{"formula": "Fe24TeS47", "sg": "Pm", "xc": "hybrid DFT (HSE06)", "computed band gap [eV]": 2.16}
{"formula": "BeZn2", "sg": "P4/mmm, no. 123", "xc": "DFT (r2SCAN)", "computed band gap [eV]": 0.00}
{"formula": "tristrontium tellurate (Sr3TeO6)", "sg": "P21/c, no. 14", "xc": "hybrid DFT (HSE06)", "computed band gap [eV]": 5.23}
{"formula": "LiLa2YTa2O8F4", "sg": "P2/c, no. 13", "xc": "DFT (r2SCAN)", "computed band gap [eV]": 4.71}